Crystal, Case, Functional, Remark, C_Q(¹⁷O) [MHz], Asymmetry parameter of the nuclear quadrupole interaction
amorphous InGaZnO4, "O atom (bonded to 2 Ga and 2 Zn; 3.36 Å from the defect) at an O vacancy (charge +2; the missing O was bonded to 2 Ga and 1 Zn; nearest metals Ga at 2.3 Å, Zn at 2.4 Å, Ga at 2.4 Å, Ga at 3.1 Å and In at 3.5 Å)", DFT-r2SCAN, such values missed their lab check; a learned potential made the glass, 3.36, 0.41